First-principles data

When one impact of a neutral 8 eV He atom on uncovered W(100) substrate (θ = 0° from the surface normal, impact parameter b = 0.81 Å (W, top layer) and 1.67 Å (W, depth 1.5 Å), T_slab = 0 K, depth = 0 at the topmost host atom, negative above) is calculated with r2SCAN molecular dynamics (remark: one trajectory, not a mean), the kinetic energy of the target slab 92.1 fs into the simulation is 0.12 eV.
When an N atom (bonded to 2 C, and to Si of the surface) of intact adsorbed pyridine on amorphous SiO2 with 4.1 F per nm² (coverage 0.69 per nm²) is calculated with r2SCAN on r2SCAN+rVV10 geometries (remark: one small patch, and a learned potential made the glass; the surface is metastable, as it has a lower form), the ground-state Bader charge of N is -1.39 e, the Bader charge on core-ionised N, counting the hole's positive charge is -1.23 e and the adsorbate Bader electron gain in the core-hole state (overstates charge transfer) is 0.12.
We ran RPBE ΔSCF on r2SCAN+rVV10 geometries on a C atom (bonded to H, N and C, and to Si of the surface) of intact adsorbed pyrrole on bare (001) surface of C54-TiSi2 (at a coverage of 0.64/nm²) (remark: its lab check passed, but had no case like this; the thin slab distorts; the surface is metastable, as it has a lower form) and found that its C 1s XPS peak position on a Fermi-referenced binding-energy scale calibrated with one measured line is 285.18 eV.
When one Zr atom on free-standing monolayer h-BN with a four-atom hole (one B and its three neighbours) is calculated with r2SCAN+rVV10 (remark: not checked against measurements; the atom falls into the opening, which then holds it; leaving the opening costs more), the through-plane migration barrier across the sheet from the landing site is 0.00 eV.
When HCOOH on hydroxylated monoclinic ZrO2(-111) with 4.5 bridging OH per nm² (coverage 0.75 per nm², reacted: split into CHO2 (on Zr) and H (on O), 1 O-H bond opened) is calculated with ωB97M-V//r2SCAN+rVV10 (remark: not checked against measurements; other products may be lower), the reactive adsorption energy relative to the gas-phase molecule (negative = exothermic) is -2.37 eV.
We ran RPBE + dilute-defect thermodynamics on a vacancy on the Nb sublattice in Al3Nb [I4/mmm] (Al3Ti-type structure) (remark: the same calculation in r2SCAN missed its lab check on diffusion in compounds) and found that its effective formation energy at 300 °C in the stoichiometric crystal is 1.62 eV, its apparent defect formation energy at 300 °C, 0.2 at.% excess Al is 0.00 eV and its apparent defect formation energy at 300 °C, 0.2 at.% excess Nb is 2.84 eV.
We ran r2SCAN-D4//PBE0-D3(BJ) on the gas-phase reaction Ge(tfac)2 → Ge(tfac) + tfac (tfac: trifluoroacetylacetonato) (remark: not checked against measurements) and found that its DH_298 (bond dissociation enthalpy) is 323.1 kJ/mol.
When the reaction CH3N(CH3)CH2CN(CH)CH3* → CH3N(CH2)CH2CN(CH)CH3* + H* on Al/Co-terminated CoAl(110) is calculated with RPBE//rev-vdW-DF2 (remark: not checked against measurements), the reaction energy at infinite separation of the adsorbed species is -0.18 eV.
We ran HSE06 on r2SCAN geometries on a recoiling Si atom in Si [Fd-3m] (bonded to 4 Si, 144-atom cell at 0 K, kicked about 3° off [211], 22° from pointing at a bonded neighbour, on a line that passes 0.9 Å from the Si atom 2.2 Å ahead, one trajectory after a recoil of 15.7 eV) (remark: not checked against measurements) and found that its maximum potential energy along the trajectory relative to the perfect crystal is 14.29 eV.
We ran optB88-vdW//rev-vdW-DF2 on the reaction Ti(C2H5)Cl3* → Ti(C2H4)Cl3* + H* on Al-terminated γ-TiAl(110) (remark: the same calculation in rev-vdW-DF2 missed its lab check; further bonds break past the saddle) and found that its barrier height from the adsorbed reactant to the transition state is 0.89 eV.
We ran PBEsol on HSE06 geometries on interstitial Co in wurtzite GaN [P63mc] (charge +2, spin 3/2, about C3v symmetry, nucleus: Ga with 4 N at 1.93 to 2.00 Å, 4.04 Å from the atom with the most spin, mean of 3 alike) (remark: the isotropic part lacks core polarization) and found that its ⁶⁹Ga isotropic hyperfine coupling is 8.63 MHz and its dipolar hyperfine coupling T(⁶⁹Ga) (A∥ = A_iso + 2T) is 1.29 MHz.
We ran DFT (r2SCAN) on an In atom (bonded to 6 O; 3.79 Å from the defect) at an O vacancy holding two H (charge 0; as two H on metals; the missing O was bonded to 4 In; nearest metals In at 2.0 Å, In at 2.2 Å, In at 2.3 Å, In at 2.6 Å and In at 3.7 Å) in amorphous In2O3 (remark: not checked against measurements; a learned potential made the glass; with the core hole its sign may differ) and found that its In 1s XPS binding energy shift (initial-state approximation) referenced to the mean of all In sites in the defect-free film is 0.02 eV and its In 1s BE shift (initial state only, same atom, defective minus pristine) is 0.03 eV.